monoclinic SrSnGeO5 (C2/c, monoclinic) by r2SCAN (remark: elastically unstable) => elastic tensor component C46 28.8 GPa
rhombohedral Dy2Cu12Ga5 (R-3m, rhombohedral) by r2SCAN => ε′(633 nm) -11, imaginary dielectric function ε_2(633 nm) 13
Ba6AuIn2 (P21/c) by r2SCAN => E_form -0.4 eV/atom
monoclinic C8H7BrO3 (C2/c, monoclinic) by r²SCAN+rVV10 shifted to the HSE06 gap => direct absorption edge (α = 1 μm⁻¹) 3.71 eV, computed energy difference ΔE (absorption onset minus band gap) 0.02 eV, direct absorption edge (α = 10 μm⁻¹) 3.81 eV, 589 nm absorption coefficient due to k-conserving transitions 0.00 per μm, theoretical maximum power conversion efficiency of a 0.5 μm thick solar cell from direct absorption 0.5 %